r²SCAN predicts that full-Heusler Ba2AuSb has a mass density of 6.97 g cm⁻³, a decomposition energy ΔE_d (compound minus competing phases) of 16 meV per atom and an atomization energy per atom of 3.63 eV/atom. r²SCAN predicts that tetragonal germanium diphosphide (P-421m, no. 113) has a mass density of 3.43 g cm⁻³ and an atomization energy per atom of 3.56 eV/atom. r²SCAN predicts that triclinic RbLiS2O7 (P1, no. 1) (non-spin-polarized) has a mass density of 2.64 g cm⁻³ and an atomization energy per atom of 4.31 eV/atom. r²SCAN predicts that Ca2ZnGe2O7 (P-421m) has a mass density of 4.10 g cm⁻³, a decomposition energy ΔE_d (compound minus competing phases) of 29 meV per atom and an atomization energy per atom of 5.13 eV/atom. r2SCAN+U predicts that rhombohedral LaCrF6 (R-3m, no. 166) has a mass density of 5.20 g cm⁻³ and a decomposition energy ΔE_d (compound minus competing phases) of 53 meV per atom. r2SCAN+U predicts that monoclinic Ni3O4 (C2/m, no. 12) has a mass density of 5.83 g cm⁻³, a decomposition energy ΔE_d (compound minus competing phases) of 45 meV per atom and a density of states at the Fermi level of 0.12 per eV per atom. r2SCAN+rVV10 gives trigonal Ga4B9N9Se4 (P3m1, no. 156) a mass density of 3.73 g cm⁻³, a decomposition energy ΔE_d (compound minus competing phases) of 6 meV per atom and an atomization energy per atom of 5.90 eV/atom. r²SCAN gives Ti6ZnGe (Fm-3m) a mass density of 5.53 g cm⁻³, a decomposition energy ΔE_d (compound minus competing phases) of 29 meV per atom, an atomization energy per atom of 4.47 eV/atom and a density of states at the Fermi level of 0.77 per eV per atom. r2SCAN+rVV10 gives 2H-niobium(IV) selenide a mass density of 6.12 g cm⁻³, a decomposition energy ΔE_d (compound minus competing phases) of -47 meV per atom, an atomization energy per atom of 5.04 eV/atom and a density of states at the Fermi level of 0.27 per eV per atom. Experimentally, it has a density of 6480 kg/m³. r2SCAN+rVV10 gives tetragonal LaOsSi (P4/nmm, no. 129) a mass density of 9.23 g cm⁻³, a decomposition energy ΔE_d (compound minus competing phases) of -43 meV per atom, an atomization energy per atom of 6.57 eV/atom and a density of states at the Fermi level of 0.72 per eV per atom. PBE predicts that KLaS2 (P3m1) has a mass density of 3.39 g cm⁻³, a decomposition energy ΔE_d (compound minus competing phases) of 18 meV per atom and an atomization energy per atom of 4.72 eV/atom. r²SCAN predicts that orthorhombic Na2PtHgBi2 (Pmc21, no. 26) (non-spin-polarized) has a mass density of 9.11 g cm⁻³, an atomization energy per atom of 2.46 eV/atom and a density of states at the Fermi level of 0.38 per eV per atom.